Calculated properties

first intermediate in the aqueous cleavage of the Ge-O bond of Ge(GeH3)(OH)2-OGeH3 (a cluster model of germanium's native oxide) by HF, 3 further explicit waters, etchant at 1 mol/L, associative path; at this point: adduct by ωB97M-V/SMD//B3LYP-D4 → Ge-O Wiberg bond order (bond to the leaving group) 0.71, intrinsic atomic orbital charge on the central Ge 1.35 e, intrinsic atomic orbital charge on the leaving O -0.89 e, Ge-F Wiberg bond order (new bond) 0.51
third activated complex of the reaction in which an aqueous HF2⁻ ion breaks the germanium–oxygen bond of the GeO2 model compound Ge(OH)3-OGe(OH)3, 4 further explicit waters, etchant at 1 mol/L, associative path; at this point: Ge-O breaks by ωB97M-V/SMD//B3LYP-D4 → Ge-O Wiberg bond order (bond to the leaving group) 0.13, intrinsic atomic orbital charge on the central Ge 1.81 e, intrinsic atomic orbital charge on the leaving O -0.85 e